Within r2SCAN, ZnGaON (Pmc21) is found to have an E above hull of 42 meV/atom, an energy of cohesion of 4.10 eV atom⁻¹ and a ρ_calc of 5.89 g/cm3.

Within r2SCAN, BiMg2GaO6 (bismuth magnesium gallium oxide) (R3) is found to have a highest linear electro-optical (Pockels) coefficient of 3.09 pm/V, a (n³r)_max of 30.2 pm/V and a max. EO figure of merit n³r/εr (εr parallel to the field) of 2.18 pm/V.

Electrons in Ca3Ti2O7 (I4/mmm) was studied in HSE06 + spin-orbit coupling, where its thermopower S with 1e+18 carriers/cm³ at 600 K equals -595 uV/K, its thermopower S with 1e+19 carriers/cm³ at 600 K equals -397 uV/K, its thermopower S with 1e+20 carriers/cm³ at 600 K equals -206 uV/K and its thermopower S with 1e+21 carriers/cm³ at 600 K equals -51 uV/K.

Within r²SCAN and r²SCAN+rVV10, BaAg2SiTe3Se (Cm) is found to have a max. polar LO freq. of 411 1/cm.

Within r²SCAN+U, Y3MoO7 (yttrium molybdenum oxide) (C222_1) (remark: has imaginary modes) is found to have a most negative vibrational frequency of the lattice of -208 1/cm, an upper limit of the phonon spectrum of 815 1/cm and a frequency of the uppermost LO branch as q → 0 of 815 1/cm.

MgHgTe2 (I-42d) was studied in r²SCAN+rVV10 and r²SCAN, where its frequency of the strongest IR mode equals 249 1/cm, its absolute infrared intensity of the most intense band equals 408 km/mol, its summed IR intensity ΣI_IR equals 805 km/mol and its max. polar LO freq. equals 269 1/cm.

MAB phase Mn2AlB2 was studied in r2SCAN, where its rate of change of the top mode's frequency with pressure equals 2.7 cm-1/GPa, its −d ln ω_max/d ln V equals 0.40, its lowest mode Grüneisen parameter γi, excluding modes below 50 cm-1 equals 0.4 and its bulk modulus of elasticity equals 130 GPa.

Within r²SCAN + spin-orbit coupling, free holes in Ca2Pt3O8 (calcium platinum oxide) (R-3m) (remark: The undoped crystal's own electrons and holes change the coefficient by 10 μV/K or more up to 10¹⁸ per cm³ at 900 K, and the second set's often at heavier doping and lower temperature too. Those values hang on the gap, and on giving electrons and holes the same relaxation time. r2SCAN usually makes a gap too narrow. HSE06 gives these bands a gap of 2.98 eV) is found to have a thermopower S with 1e+18 carriers/cm³ at 900 K of 730 uV/K, a thermopower S with 1e+19 carriers/cm³ at 900 K of 571 uV/K, a thermopower S with 1e+20 carriers/cm³ at 900 K of 374 uV/K and a thermopower S with 1e+21 carriers/cm³ at 900 K of 178 uV/K.

Within r²SCAN + spin-orbit coupling, electron carriers in SiSeS (Ima2) is found to have a thermopower S with 1e+18 carriers/cm³ at 600 K of -603 uV/K, a thermopower S with 1e+19 carriers/cm³ at 600 K of -406 uV/K, a thermopower S with 1e+20 carriers/cm³ at 600 K of -213 uV/K and a thermopower S with 1e+21 carriers/cm³ at 600 K of -70 uV/K.

Free holes in Zr2TeS3 (C2/m) was studied in HSE06 + spin-orbit coupling, where its thermopower S with 1e+18 carriers/cm³ at 900 K equals 143 uV/K, its thermopower S with 1e+19 carriers/cm³ at 900 K equals 190 uV/K and its thermopower S with 1e+20 carriers/cm³ at 900 K equals 171 uV/K.

Within r²SCAN+rVV10, ZnGeSe2 (P3m1) (at 300 K) is found to have a lattice thermal conductivity of 3.6 W/(m K), a lattice thermal conductivity without isotope scattering of 3.7 W/(m K), a κph with boundary scattering for 100 nm grains of 2.4 W/(m K), a lattice thermal diffusivity of 2.1 mm²/s, an isochoric heat capacity Cv of 1.72 MJ/(m³ K) and a heat-capacity-weighted anharmonic phonon linewidth as a percentage of frequency of 2.1.

Li2P2S6 (C2/m) was studied in r2SCAN (remark: has imaginary modes; without LO-TO splitting), where its top zone-centre optical mode equals 644 1/cm.

N 1s core electrons in Ti7VN8 (titanium vanadium nitride) (Fm-3m) (reference: TiN, in space group 225) was studied in r2SCAN, where its EB referred to the Fermi level equals 397.14 eV, its BE shift equals -0.03 eV, its initial-state CLS equals -0.03 eV and its BE shift due to core-hole screening equals 0.00 eV.

Free holes in Sr3Ca3SnS8 (strontium calcium tin sulfide) (R-3m) was studied in r²SCAN + spin-orbit coupling, where its thermopower S with 1e+18 carriers/cm³ at 900 K equals 750 uV/K, its thermopower S with 1e+19 carriers/cm³ at 900 K equals 553 uV/K, its thermopower S with 1e+20 carriers/cm³ at 900 K equals 357 uV/K and its thermopower S with 1e+21 carriers/cm³ at 900 K equals 174 uV/K.

Electrons in MgHgS2 (P-4m2) was studied in HSE06 + spin-orbit coupling, where its thermopower S with 1e+18 carriers/cm³ at 600 K equals -376 uV/K, its thermopower S with 1e+19 carriers/cm³ at 600 K equals -189 uV/K and its thermopower S with 1e+20 carriers/cm³ at 600 K equals -61 uV/K.

Within r²SCAN+U, YScCr2O8 (yttrium scandium chromium oxide) (F222) (remark: without LO-TO splitting) is found to have a top zone-centre optical mode of 908 1/cm.

Within HSE06 + spin-orbit coupling, electrons in chalcopyrite CdGeP2 (I-42d) is found to have a maximum PF/τ at 300 K with a Seebeck coefficient of at least 100 μV/K in magnitude of 1.3 ×10¹⁰ W/(m K² s).

UNiSn (F-43m) was studied in r2SCAN, where its minimum nickel–tin bond distance d_min equals 2.77 Å and its minimum uranium–nickel bond distance d_min equals 2.77 Å.

Within r²SCAN+U, Mn2NbO3(PO4) (Cm) is found to have a phonon contribution to the Helmholtz free energy (T = 50 K) of 77 meV/atom, a phonon contribution to the Helmholtz free energy (T = 100 K) of 75 meV/atom, a phonon contribution to the Helmholtz free energy (T = 200 K) of 65 meV/atom, a phonon contribution to the Helmholtz free energy (T = 298 K) of 49 meV/atom, a phonon contribution to the Helmholtz free energy (T = 600 K) of -36 meV/atom and a phonon contribution to the Helmholtz free energy (T = 1000 K) of -202 meV/atom.

MgF2 (Pbcn) was studied in r2SCAN, where its electronic dielectric constant equals 1.97, its ε0 − ε∞ equals 3.44, its refraction index equals 1.40, its n_max − n_min equals 0.009, its below-gap reflectance equals 0.028 and its electronic dipole polarizability equals 1.87 Å³ per formula unit. As measured, MgF2 (P42/mnm) has a size of the birefringence of 0.012 (single crystal, green light, optically positive). As measured, MgF2 (rutile, P42/mnm) has an electronic permittivity of 1.9. As measured, MgF2 (tetragonal, P42/mnm) has a refractive index of 1.38 (anisotropic).

Within r2SCAN, Al2AsP (I-42d) (T = 300 K) is found to have a frequency below which phonons contribute 50% of κL in 100 nm grains of 103 1/cm and a frequency below which phonons contribute 90% of κL in 100 nm grains of 199 1/cm.

Within r²SCAN + spin-orbit coupling, electron carriers in Al2Se2S (Imm2) is found to have a thermopower S with 1e+18 carriers/cm³ at 900 K of -608 uV/K, a thermopower S with 1e+19 carriers/cm³ at 900 K of -411 uV/K, a thermopower S with 1e+20 carriers/cm³ at 900 K of -228 uV/K and a thermopower S with 1e+21 carriers/cm³ at 900 K of -91 uV/K.

Electron carriers in rock-salt ZrC was studied in HSE06 + spin-orbit coupling, where its thermopower S with 1e+18 carriers/cm³ at 300 K equals -9 uV/K, its thermopower S with 1e+19 carriers/cm³ at 300 K equals -9 uV/K, its thermopower S with 1e+20 carriers/cm³ at 300 K equals -9 uV/K and its thermopower S with 1e+21 carriers/cm³ at 300 K equals -8 uV/K.

Within r2SCAN, NdBi2O4Cl (P4/mmm) is found to have an electron–LO-phonon coupling constant αe of 1.59, an electron polaron binding energy Ep of 73 meV, a polaron effective mass m*p (electron) of 0.40 m_0, a Fröhlich α (holes) of 3.27, a binding energy E_pol of a hole polaron of 154 meV and a h⁺ polaron eff. mass of 2.6 m_0.

Y2GeO5 (P2_1/c) (T = 300 K) was studied in r2SCAN, where its a-axis lattice thermal conductivity of a single 100 nm grain equals 2.3 W/(m K), its lattice contribution to the thermal conductivity along b within one grain of size 100 nm equals 3.7 W/(m K) and its single-grain lattice thermal conductivity κl (c axis, 100 nm grain) equals 3.2 W/(m K).

Within r²SCAN + spin-orbit coupling, free holes in Zn2GaO2N (Cmc2_1) is found to have a (PF/τ)_max (300 K) of 14 ×10¹⁰ W/(m K² s), a (PF/τ)_max (600 K) of 37 ×10¹⁰ W/(m K² s) and a (PF/τ)_max (900 K) of 52 ×10¹⁰ W/(m K² s).

Within r2SCAN, Ti3NbN4 (titanium niobium nitride) (Pm-3m) is found to have a zero-point volume expansion of 0.71 % of volume, an average atomic volume at 300 K of 9.94 Å3/atom, a mass density at 300 K of 6.11 g/cm3, a static bulk modulus B0 of 302 GPa, a volumetric elastic modulus at 0 K of 295 GPa and a volumetric elastic modulus at 300 K of 291 GPa.

Within r²SCAN+rVV10, RbAcSnS4 (rubidium actinium tin sulfide) (P2_1/m) (remark: has imaginary modes) is found to have a most negative vibrational frequency of the lattice of -60 1/cm, an upper limit of the phonon spectrum of 401 1/cm and a frequency of the uppermost LO branch as q → 0 of 401 1/cm.

Within r²SCAN+U, FeInF6 (P-31c) is found to have a root-mean-square displacement of Fe along one axis at 0 K of 0.041 Å, a root-mean-square displacement of In along one axis at 0 K of 0.036 Å and a root-mean-square displacement of F along one axis at 0 K of 0.065 Å.

MnCr2O4 (Fd-3m) was studied in r²SCAN+U, where its Js equals 0.15 T. In the lab, it shows a saturation moment per atom of 0.171 μB (spinel, net moment below Curie temperature, conical spiral structure).

Within HSE06, ZnSbF7 (Imma) is found to have an electronic dielectric constant of 1.92, a refraction index of 1.39, a n_max − n_min of 0.023, a below-gap reflectance of 0.026 and an electronic dipole polarizability of 7.96 Å³ per formula unit.

Within r²SCAN + spin-orbit coupling, free holes in Ba2HfTiO6 (barium hafnium titanium oxide) (P4mm) is found to have a thermopower S with 1e+18 carriers/cm³ at 300 K of 646 uV/K, a thermopower S with 1e+19 carriers/cm³ at 300 K of 448 uV/K, a thermopower S with 1e+20 carriers/cm³ at 300 K of 254 uV/K and a thermopower S with 1e+21 carriers/cm³ at 300 K of 79 uV/K.